compound  space group  theory  result
ordered PtSi0.5Ge1.5  No. 156  HSE03  lowest optical phonon at the zone centre (negative if imaginary) 15.05 cm⁻¹
HfZr2Ru3  No. 123  DFT-PBEsol  lowest optical phonon at the zone centre (negative if imaginary) 79.53 cm⁻¹; resistivity from phonons at 300 K (in the basal plane) 6.271 μΩ cm; resistivity from phonons at 300 K (along c) 6.888 μΩ cm; electron-phonon coupling constant λ 0.162; electrons' mean free path at 300 K 34.53 nm
Pb2NH  No. 164  rVV10  lowest optical phonon at the zone centre (negative if imaginary) -201.8 cm⁻¹
BaMgAlSn2  No. 119  DFT-r2SCAN  lowest optical phonon at the zone centre (negative if imaginary) 45.22 cm⁻¹